ordered Ge0.25Si0.75 (No. 59) was studied in DFT (r2SCAN), where its lowest Γ-point phonon frequency excluding acoustic modes (imaginary reported as negative) equals 103.8 1/cm. Within DFT (r2SCAN), LuO6SbSr2 (No. 12) is found to have a lowest Γ-point phonon frequency excluding acoustic modes (imaginary reported as negative) of 66.94 1/cm, an average high-frequency dielectric constant of 3.762 and a static refractive index n(0) averaged over directions of 1.940. intermetallic TaW4 (No. 166) was studied in DFT (r2SCAN), where its lowest Γ-point phonon frequency excluding acoustic modes (imaginary reported as negative) equals 167.0 1/cm. intermetallic TaFeAuAl (No. 216) was studied in PET-OMat-S (machine-learned potential) (remark: not the ground state), where its lowest Γ-point phonon frequency excluding acoustic modes (imaginary reported as negative) equals 124.3 1/cm. Pt2SSe5Zr (No. 156) was studied in optB88-vdW, where its lowest Γ-point phonon frequency excluding acoustic modes (imaginary reported as negative) equals 24.50 1/cm. Within PET-OMAD-S (machine-learned potential), intermetallic Y3Rh2In (No. 123) is found to have a lowest Γ-point phonon frequency excluding acoustic modes (imaginary reported as negative) of 61.17 1/cm. pyrochlore Cd2O7Sb2 was studied in DFT (r2SCAN), where its lowest Γ-point phonon frequency excluding acoustic modes (imaginary reported as negative) equals 79.08 1/cm, its average high-frequency dielectric constant equals 4.226, its static refractive index n(0) averaged over directions equals 2.056 and its birefringence (n_e − n_o) equals 0.000. Ge4S2SeTe (Cm) (at 1.5 GPa) was studied in DFT (PBEsol), where its lowest Γ-point phonon frequency excluding acoustic modes (imaginary reported as negative) equals 59.11 1/cm. Within DFT (r2SCAN), CdZn2SeTe2 (P2) (-1.2% uniaxial strain along [010]) is found to have a lowest Γ-point phonon frequency excluding acoustic modes (imaginary reported as negative) of 28.04 1/cm. HMgPRa (No. 156) (under biaxial strain of +0.5% in the (0001) plane) was studied in DFT (r2SCAN), where its lowest Γ-point phonon frequency excluding acoustic modes (imaginary reported as negative) equals 119.9 1/cm, its average high-frequency dielectric constant equals 6.690, its static refractive index n(0) averaged over directions equals 2.587 and its birefringence (n_e − n_o) equals -0.078. Ag2GaInSe2Te2 (No. 5) (under biaxial strain of +1% in the (001) plane) was studied in PET-OMAD-S+D3(BJ) (machine-learned potential), where its lowest Γ-point phonon frequency excluding acoustic modes (imaginary reported as negative) equals 12.39 1/cm. Within DFT (PBEsol), AgAl2MgPt2Zr3 (No. 38) is found to have a lowest Γ-point phonon frequency excluding acoustic modes (imaginary reported as negative) of 90.81 1/cm.